First-principles data

At the PET-MAD-S 1.6 (machine-learned potential) level, ZrAgAl (P6₃/mmc) (remark: without LO-TO splitting) shows a highest zone-center phonon frequency of 298 cm-1.
According to PET-OMat-S (machine-learned potential), PtPd₅Cu₆ (Cmmm) (remark: without LO-TO splitting) has a highest zone-center phonon frequency of 221 cm-1.
At the EAM (force field) level, CoCu₆Al (R3̄m) (remark: without LO-TO splitting) shows a highest zone-center phonon frequency of 282 cm-1.
According to PET-OMat-S (machine-learned potential), ScMnRuSi₂ (I4̄m2) (remark: without LO-TO splitting) has a highest zone-center phonon frequency of 459 cm-1.
At the MACE-MPA-0 (machine-learned potential) level, LaCu2InO4 (P-3m1) (remark: without LO-TO splitting) shows a highest zone-center phonon frequency of 676 cm-1.
According to DFT (PBEsol), Ca₃Ir₂B (C2/c) (remark: without LO-TO splitting) has a highest zone-center phonon frequency of 836 cm-1.
According to optPBE-vdW, NbMo₂ (I4/mmm) (remark: without LO-TO splitting) has a highest zone-center phonon frequency of 253 cm-1.
At the PET-OMat-S (machine-learned potential) level, Ti4NiZn (P4/mmm) (remark: without LO-TO splitting) shows a highest zone-center phonon frequency of 280 cm-1.